Simulation summary

We ran r2SCAN-L on orthorhombic NiCuAl [Imma] and found that its density of states within about 0.2 eV of the Fermi level is 0.509 states/eV per atom.
We ran DFT-PBEsol on a free-standing 2D crystal of TiReSe<sub>4</sub> and found that its work function is 5.3 eV.
We ran DFT-PBEsol on triclinic Cd<sub>4</sub>Hf<sub>3</sub>SnO<sub>12</sub> [P-1] and found that its volume is 12 Å³ per atom.
When rhombohedral Cu<sub>3</sub>Se<sub>2</sub> [R32] is calculated with HSEsol, the elastic constant C33 is 105.7 GPa, the elastic constant C44 is 24.56 GPa, the Poisson's ratio (Hill average) is 0.354, the longitudinal speed of sound in a polycrystal is 4.032 km/s, the transverse speed of sound in a polycrystal is 1.917 km/s and the elastic Debye temperature is 252.8 K.
When monoclinic Co<sub>2</sub>Ru<sub>4</sub>Ni<sub>6</sub>Cu<sub>3</sub> [C2/m] ([010] axis strained uniaxially by -0.75%) is calculated with DFT-r2SCAN, the density of states within about 0.4 eV of the Fermi level is 0.935 states/eV per atom, the spin polarisation near the Fermi level is -29.29 % and the largest spin moment on one atom is 1.674 μB.
We ran HSEsol on Sr3Bi2Te6 [R-3m] and found that its computed smallest direct gap is 0.966 eV.
When Pb4Sb6S13 [P1] (at 0.5 GPa) is calculated with HISS+SOC, the computed smallest direct gap is 1.705 eV and the hole mass (harmonic mean over directions) is 1.118 m_e.
When orthorhombic Ba<sub>2</sub>Sr<sub>2</sub>Se<sub>3</sub>Te [Pmmm] ((001) in-plane biaxial strain of +2%, no out-of-plane cell relaxation) is calculated with DFT-PBEsol, the computed smallest direct gap is 1.739 eV.
When monoclinic Sn<sub>2</sub>Ge<sub>7</sub>Si [Cm] is calculated with PET-OMAD-S (machine-learned potential), the elastic Debye temperature is 280.7 K.
When tetragonal PbCoS<sub>2</sub> [P4/nmm] (↑↓↑↓ spin stacking of (110) planes) is calculated with DFT-PBEsol (remark: doubtful), the largest spin moment on one atom is 0.000 μB.
We ran DFT-HSE06 on Hf2CoAl3 [P63/mmc] (remark: doubtful) and found that its shear modulus (Hill average) is 99.85 GPa, its Young's modulus (Hill average) is 236.2 GPa, its elastic constant C11 is 258.6 GPa, its elastic constant C12 is 59.21 GPa, its elastic constant C13 is 56.14 GPa and its elastic constant C33 is 257.7 GPa.
When hexagonal BaAs [P6<sub>3</sub>/mmc] is calculated with MACE-MPA-0 (machine-learned potential) (remark: without LO-TO splitting), the highest zone-center phonon frequency is 112 cm⁻¹.
When orthorhombic KCO<sub>2</sub>H [Cmcm] (-1% isotropic strain within the (100) plane) is calculated with PET-OMat-S (machine-learned potential), the volume is 15 Å³ per atom.
When tetragonal Mo<sub>5</sub>CuAl<sub>4</sub> [P4/mmm] (using the Ti<sub>5</sub>CuAl<sub>4</sub> cell parameters) is calculated with BEEF-vdW, the density of states within about 0.2 eV of the Fermi level is 0.844 states/eV per atom.
We ran GLLB-SC on β-tridymite silica (+1.2% shear, axes [1-100] and [0001]) (remark: doubtful) and found that its hole mass (harmonic mean over directions) is 1.770 m_e.
We ran DFT-HSE06 on CoSnCl6 [R-3] and found that its computed band gap is 3.4 eV.
We ran TM on trigonal NaLiV<sub>2</sub>S<sub>4</sub> [P-3m1] and found that its volume is 15 Å³ per atom.
We ran r2SCAN-L on ScPtAu2 [P4/mmm] and found that its volume is 18 Å³ per atom.
When tetragonal TaNbCo<sub>5</sub>Ni [P4/mmm] is calculated with PET-OMat-S (machine-learned potential), the lowest optical phonon at the zone centre (negative if imaginary) is 132.8 cm⁻¹.
We ran DFT-r2SCAN on Na3Mn2AsO6 [C2/m] and found that its mean electron effective mass is 0.43 electron masses.
When triclinic C<sub>2</sub>H<sub>6</sub>N<sub>10</sub>S<sub>2</sub> [P-1] is calculated with PBEsol+D3, the hole mass (harmonic mean over directions) is 1.272 m_e.
When trigonal MgMnF<sub>6</sub> [P312] is calculated with DFT-HSE06 (remark: doubtful: it includes the strain energy of another functional's geometry), the formation energy is -2.9 eV per atom.
When trigonal W<sub>3</sub>S<sub>2</sub>Se<sub>2</sub>Te<sub>2</sub> [P3m1] is calculated with r2SCAN+rVV10, the mean electron effective mass is 0.59 electron masses.
When orthorhombic MnFe<sub>2</sub>Pb<sub>3</sub> [Cmmm] is calculated with DFT-PBEsol, the formation energy is 0.3 eV per atom.